DFT results

Within HSE06 ΔSCF on r2SCAN+rVV10 geometries, a surface Cl atom (bonded to O of the adsorbate; 0.3 Å above the adsorbate-free surface's top heavy atom) beside reacted atomic O (turned into ClO (with Cl from the slab, on Si)) on (101)-oriented α-cristobalite SiO₂ with 4.9 × 10¹⁴ surface Cl atoms/cm² (coverage 0.61 × 10¹⁴ cm⁻²) (remark: its lab check passed, but had no case like this; other products may be lower; less sure, as electrons probably drifted into a level that the hole pulls down) is found to have a core-level Cl 2p3/2 binding energy (from the vacuum level of the adsorbate-free surface, calibrated to one measured line) of 207.24 eV.